Simulation summary

Compound & Symmetry & Case & Functional & Remark & Result \\
\hline
one added water molecule (whole or as two hydroxyls) in amorphous In-Ga oxide (In:Ga = 1:2) & - & at a site beside a void where it rests at charge 0 as two hydroxyls, with O bonded to In at 2.12 Å, In at 2.17 Å, and O bonded to Ga at 1.93 Å, In at 2.19 Å, Fermi level at the conduction band minimum, against water vapour & r2SCAN & a learned potential made the glass; not checked against measurements, and a related check on crystals missed; without dispersion; one site in one model & formation energy (charge 0) -0.91 eV \\
clean Si(001)-(2×1) surface, ε$_{xx}$ = ε$_{yy}$ = −1.5% & - & reaction S (adatom) + Si (top layer) → S (top layer) + Si (adatom) (an adatom's exchange into the top layer), 2.29 nm² simulation cell & transition-state theory on RPBE//r2SCAN+rVV10 & not checked against measurements; a bare dimer is flat rather than buckled in some state & log10 of the rate constant of crossing the barrier in s⁻¹ (400 °C) 2.1; log10 of the rate constant of crossing the barrier in s⁻¹ (600 °C) 4.6; log10 of the rate constant of crossing the barrier in s⁻¹ (800 °C) 6.2; log10 of the rate constant of crossing the barrier in s⁻¹ (1000 °C) 7.3 \\
AlN & - & native Al interstitial (Al$_{\mathrm{i}}$), ground-state structure at each charge state q & HSE06 & not checked against measurements & relaxation volume (charge +1, Fermi level at the valence band top) 17.5 Å³; relaxation volume (charge +1, Fermi level at the conduction band bottom) 24.5 Å³; slope of the formation energy with tensile biaxial strain in the (001) plane (charge +1, Fermi level at the valence band top) 5 meV/%; slope of the formation energy with tensile strain under uniaxial stress along [100] (charge +1, Fermi level at the valence band top, minimum over orientations) -53 meV/%; slope of the formation energy with tensile strain under uniaxial stress along [100] (charge +1, Fermi level at the valence band top, maximum over orientations) 29 meV/% \\
amorphous In-Ga-Zn oxide (In:Ga:Zn = 1:1:4) & - & In atom (with a share of the trapped electrons; neighbours O at 2.08, 2.12 and 2.15 Å; nearest metal In at 2.77 Å; 4.23 Å from the defect) at interstitial H (charge -1; as a hydroxyl; nearest metals Ga at 2.5 Å, Zn at 2.7 Å, In at 2.8 Å, Ga at 3.4 Å and Zn at 3.6 Å) & r2SCAN & such values missed their lab check, which had only other elements; a learned potential made the glass; metals trap two of the electrons, and in HSE06 such forms are almost never as stable as charge +1; includes a lasting rearrangement of the glass & quadrupole coupling C_Q of ¹¹⁵In -270 MHz; field-gradient asymmetry η 0.45 \\
amorphous SiO2 with 4.1 OH per nm², carrying the product of O-H* + Ru(EtCp)(dmpd) → O-Ru(EtCp)* + Hdmpd & - & reaction Ru(EtCp)* + H2 → RuH* + EtCpH, A = 1.45 nm², P = 10 Pa & transition-state theory on r2SCAN+rVV10 & not checked against measurements; one patch of a glass that a learned potential made; the precursor's own reaction is doubtful; the reference surface isn't in its lowest form; the reference surface relaxed to a lower form; the saddle may be that of another motion; the slab has a lower form; with estimated vibrations & Arrhenius activation energy of the reaction from the adsorbed state (250 °C) 1.45 eV; log10 of the prefactor of the reaction from the adsorbed state in s⁻¹ (250 °C) 12.8; log10 of the rate constant of the reaction from the adsorbed state in s⁻¹ (250 °C) -1.2; log10 of the reverse rate constant in s⁻¹ (250 °C) 3.2; log10 of the forward rate per site in s⁻¹, ignoring the reverse reaction (250 °C) -8.1 \\
a-InGaZnO$_{4}$ cooled at a rate of 3 × 10¹² K/s & - & O atom (bonded to 1 In, 2 Ga and 1 Zn; 3.14 Å from the defect) at interstitial H (charge -1; as a hydroxyl; nearest metals Ga at 2.4 Å, Ga at 2.4 Å, In at 2.6 Å, In at 2.7 Å and In at 2.9 Å) & LAK on r2SCAN geometries & such values missed their lab check; a learned potential made the glass; metals trap two of the electrons, and in HSE06 such forms are almost never as stable as charge +1 & quadrupole coupling C_Q of ¹⁷O 3.08 MHz \\
W (110), bare & - & reaction [C4H7O]* + Mo(PhEt)2 → [C4H7O]Mo(PhEt)* + PhEt (Mo(PhEt)2 = bis(ethylbenzene)molybdenum) at a full inhibitor layer of butanal (bound by butanal → C4H7O* + ½ H2; 4.0 per nm²), less one molecule per cell,, A = 1.48 nm², P = 10 Pa & transition-state theory on r2SCAN+rVV10 & not checked against measurements; from a constrained structure, not a true saddle; the true top may be higher; with estimated vibrations & log10 of the net rate per site in s⁻¹, ignoring competing reactions (150 °C) -5.5; log10 of the net rate per site in s⁻¹, ignoring competing reactions (250 °C) -5.0; log10 of the net rate per site in s⁻¹, ignoring competing reactions (350 °C) -4.7 \\
bimolecular gas-phase addition step HCl + WOCl$_{4}$ → W(OH)Cl$_{5}$ & - & - & ωB97X-D3(BJ) & - & activation entropy at 298 K and 1 bar (from separated reactants, singlet path) -142.8 J/(mol K); zero-point contribution to the activation enthalpy (from separated reactants, singlet path) -0.6 kJ/mol \\
(2×2)-O/Ru(0001) (0.25 ML, hcp hollow) & - & O atom (bonded to H and C, and to Ru of the surface; donating an H bond to O) of intact adsorbed MeOH, 0.99 nm⁻² coverage & PBEsol ΔSCF on r2SCAN+rVV10 geometries & - & core-level O 1s binding energy (from the Fermi level, calibrated to one measured line) 533.22 eV \\
gaseous HfF2Cl2 & - & name: dichlorodifluorohafnium & ωB97M-V//ωB97X-D3(BJ) & not checked against measurements & vertical ionization energy 12.30 eV; adiabatic ionization energy 11.57 eV; adiabatic electron affinity 0.83 eV; anion vertical detachment energy 2.32 eV \\
diamond cubic Si & Fd-3m & interstitial Fe next to interstitial H, charge 0, spin 3/2, about Cs symmetry & DD-PBE0 on HSE06 geometries & - & net spin on all the Fe atoms 2.51 electrons; net spin on all the H atoms 0.02 electrons; net spin on all the Si atoms 0.47 electrons \\
isolated neutral Hf–Ta atom pair & - & lowest electronic state found, relative to the separated-atom limit & scalar-relativistic r2SCAN & not checked against measurements & interaction energy (0.4 Å apart) 9984.4 eV; interaction energy (0.45 Å apart) 6948.3 eV; interaction energy (0.5 Å apart) 4896.8 eV; interaction energy (0.6 Å apart) 2496.6 eV; interaction energy (0.7 Å apart) 1331.1 eV; interaction energy (0.8 Å apart) 748.3 eV \\
AbA/CaC/AbA-stacked 3-layer WS$_{2}$ & - & stacking order: bottom → top, anions: uppercase, applied field: D/ε0 out of plane, positive direction: up, geometry: fixed & r2SCAN+rVV10 & not checked against measurements & out-of-plane electronic polarizability per area over ε0 (slope of the potential step against the field) 15.30 Å \\
a-InGaZnO (In:Ga:Zn = 1:3:2) & - & O atom (bonded to 2 In, 1 Ga and 1 Zn; 3.13 Å from the defect) at an O vacancy (charge +2; the missing O was bonded to 2 In and 1 Zn; nearest metals In at 2.2 Å, In at 2.5 Å, Zn at 2.7 Å, Ga at 3.4 Å and Ga at 3.5 Å) & r2SCAN & such values missed their lab check; a learned potential made the glass; includes a lasting rearrangement of the glass & quadrupole coupling C_Q of ¹⁷O -3.47 MHz; field-gradient asymmetry η 0.88 \\
(0001) surface of β-Si$_{3}$N$_{4}$ with NH$_{2}$ and NH coverages of 6.0 and 6.0 nm⁻² & - & N atom (in C4H14HfN3; bonded to 2 C and Hf; one of 2 alike) of the adsorbed product of the step N-Hf(NMe2)3* + NH3 → N-Hf(NH2)(NMe2)2* + HNMe2 (earlier: Hf(NMe2)4 binds at N-H and loses NMe2 as HNMe2), 0.67 nm⁻² coverage & r2SCAN on r2SCAN+rVV10 geometries & the product may have lower forms & Bader charge of N (ground state) -1.27 e; Bader charge of N (with the core hole, counting its charge) -1.19 e; adsorbate's gain of Bader electrons with the core hole (which overstates the charge transfer) 0.15; range of the initial-state N 1s shifts over the like atoms (highest less lowest) 0.27 eV \\
3C-SiC & F-43m & Pb on C's site, with the pure elements as reservoirs & r2SCAN with HSE06 band edges & not converged with the cell's size; not checked against measurements & formation energy with Fermi level in mid gap 9.64 eV; most stable charge with Fermi level in mid gap 1 e \\
Ga-Zn-O in the amorphous phase (Ga:Zn at. ratio 5:1) & - & Zn atom (neighbours O at 1.88, 1.92, 1.97 and 2.00 Å; nearest metal Ga at 3.00 Å; 2.52 Å from the defect) at interstitial H (charge +1; as a hydroxyl; nearest metals Ga at 2.5 Å, Ga at 2.5 Å, Zn at 2.5 Å, Zn at 2.5 Å and Ga at 2.6 Å) & r2SCAN & such values missed their lab check; a learned potential made the glass; includes a lasting rearrangement of the glass & quadrupole coupling C_Q of ⁶⁷Zn 18.7 MHz; field-gradient asymmetry η 0.17 \\
rutile TiO$_{2}$ & - & H–H defect pair (H$_{\mathrm{i}}$–H$_{\mathrm{i}}$), charge +1, spin 1/2, about C1 symmetry, nucleus: Ti with 6 O at 1.99 to 2.04 Å, with the most spin & DD-PBE0 on HSE06 geometries & hardly checked against measurements for such a metal; this charge is never the stable one; much of the isotropic part may be the PAW potential's error; the orbital term is left out, and may be large & isotropic ⁴⁷Ti hyperfine coupling a 21.9 MHz \\
wurtzite ZnO & P63mc & interstitial As & r2SCAN with HSE06 band edges & a lower state may be missing; a further charge may be stable & highest stable charge 3 e; lowest stable charge 0.00 e \\
a-InGaZnO (In:Ga:Zn = 1:3:6) & - & Ga atom (bonded to 4 O; 2.76 Å from the defect) at an O vacancy holding one H (charge -1; as H on metal; the missing O was bonded to 2 Ga and 1 Zn; nearest metals Ga at 1.8 Å, Zn at 2.0 Å, Ga at 2.4 Å, Zn at 2.5 Å and Zn at 3.1 Å) & r2SCAN & not checked against measurements; a learned potential made the glass; it may ionize in a larger cell; metals trap two of the electrons, and in HSE06 such forms are almost never as stable as charge +1; without the cell's charged background, about 0.2 eV higher per unit of positive charge; with the core hole its sign may differ & initial-state Ga 1s binding-energy shift (relative to its element's mean in the defect-free film) 0.32 eV; initial-state Ga 1s binding-energy shift (relative to the same atom without the defect) -0.19 eV \\
W in place of one Ti atom 2.2 Å below the Ti(0001) surface & - & - & r2SCAN+rVV10 on rescaled rev-vdW-DF2 geometries & the same calculation in rev-vdW-DF2 missed its lab check on pure metals; magnetic, but relaxed without spin & substitution energy (W taken from solid W, Ti returned to solid Ti) 0.67 eV \\
La3Pt2 & R-3 & r2SCAN structure & HSE06 + Boltzmann transport with a constant relaxation time & the same calculation in r2SCAN missed its lab check on Hall coefficients for a constant mean free path; the mean Hall coefficient's sign depends on the scattering that is assumed & ordinary weak-field Hall coefficient at 295 K (negative if electron-like) (field along a) -5.06 ×10⁻¹⁰ m³/C; ordinary weak-field Hall coefficient at 295 K (negative if electron-like) (field along c) 2.50 ×10⁻¹⁰ m³/C; ordinary weak-field Hall coefficient at 295 K (negative if electron-like) (averaged over directions) -2.54 ×10⁻¹⁰ m³/C \\
MoF$_{6}$ + SiH$_{2}$I$_{2}$ → MoF$_{5}$I + SiH$_{2}$FI TS (ligand exchange, gas phase) & - & singlet PES & ωB97X-D3(BJ) & - & Si-F distance (forming bond) 1.77 Å; Si-F Mayer bond order (forming bond) 0.64 \\
gaseous GeMe3(OCH2CF3) & - & name: trimethyl(2,2,2-trifluoroethoxy)germane & PBE0-D3(BJ)//ωB97X-D3(BJ) & not checked against measurements & vertical ionization energy 9.52 eV; adiabatic ionization energy 9.09 eV \\